crystal  symmetry  system  theory  remark  highest optical phonon frequency at Γ [1/cm]
YTaAs  I4/mmm, tetragonal  +2.25% (001) biaxial strain  PBEsol  without LO-TO splitting  208
Ag2Au  I4/mmm, tetragonal  +3% (001) biaxial strain  EAM (force field)  without LO-TO splitting  151
MnPt2  Immm, orthorhombic  -  r²SCAN  not the ground state; without LO-TO splitting  211
SrCa3S4  P4/mmm, tetragonal  +1.5% axial strain along [110] at fixed cross-section  BEEF-vdW  without LO-TO splitting  282
MoCu  Pmma  -  PBEsol  without LO-TO splitting  258
Ti3RuAl3Sn2  P-62m  -  PBEsol  without LO-TO splitting  381
HfNbCGa  P63mc, hexagonal  -  MACE-MPA-0 (machine-learned potential)  without LO-TO splitting  477
Zr2GaS4  P2/m, monoclinic  -  MACE-MPA-0 (machine-learned potential)  without LO-TO splitting  297
TiTa4  R-3m, rhombohedral  -  MACE-MPA-0 (machine-learned potential)  without LO-TO splitting  178
Cd6Te5Se  Cm  +2.25% biaxial strain in the (010) plane  r²SCAN  without LO-TO splitting  164
Y3InN  Pm-3m, cubic  +0.75% (001) biaxial strain  HSE06  without LO-TO splitting  413
cubic ZrPt3  -  (001)-plane biaxial strain: +1.5%, cell clamped out of plane  MACE-MPA-0 (machine-learned potential)  without LO-TO splitting  171
Mn2Ge  P63/mmc, hexagonal  -  HSE06  doubtful; without LO-TO splitting  222
CaLa2SiN  P4/mmm, tetragonal  -  r²SCAN  without LO-TO splitting  347
PtAu2  P-3m1, trigonal  -  r²SCAN  without LO-TO splitting  144
Ni3Pd  I4/mmm, tetragonal  -  HSE06  doubtful: the run may have ended in a false, metastable or unconverged electronic or spin state; without LO-TO splitting  269
RbBaSb  P4/nmm, tetragonal  -  r²SCAN  without LO-TO splitting  103
Ge3Si2C  P3m1  -  PBEsol  without LO-TO splitting  739
FeNi2Ge  Fm-3m  -  LDA  without LO-TO splitting  234
LaAlSeS  Pm  +1.6% biaxial strain in the (001) plane, other dimensions held  r²SCAN  without LO-TO splitting  320
MnFe2Co3  P4/mmm, tetragonal  (110)-plane biaxial strain: +2.4%, cell clamped out of plane  MEAM (force field)  without LO-TO splitting  266
SnGe3C2  Cm, monoclinic  -  SevenNet-0 (machine-learned potential)  doubtful: it relaxed to a cell whose proportions differ from the given one's by over 8%; without LO-TO splitting  1070
CaSc2TiO6  R-3, rhombohedral  fixed CaSc2HfO6 cell  PBEsol  without LO-TO splitting  592
In2Ga2S5Se  C2  -4.5% uniaxial strain along [100], other dimensions held  r²SCAN  without LO-TO splitting  382
Hf3TiRh2  P4mm, tetragonal  -  PBEsol  without LO-TO splitting  264
Hg6SSe4Te  P3m1, trigonal  -  Stillinger-Weber (force field)  without LO-TO splitting  331
CoIrAg  I4mm, tetragonal  fixed CoNiAg cell  r²SCAN  without LO-TO splitting  288
RbIr2As2  I4/mmm  -  PET-MAD-S 1.6 (machine-learned potential)  without LO-TO splitting  265
SrMn2Sb2  P-3m1, trigonal  +2% (0001) biaxial strain  PBEsol  not the ground state; without LO-TO splitting  232
Sn3P4  P-43m, cubic  -  PBEsol  without LO-TO splitting  307
HfSnS2Te2  P3m1, trigonal  -  r2SCAN+rVV10  without LO-TO splitting  330
NbTa2C2  R-3m, rhombohedral  fixed NbV2C2 cell  PET-OMAD-S (machine-learned potential)  without LO-TO splitting  790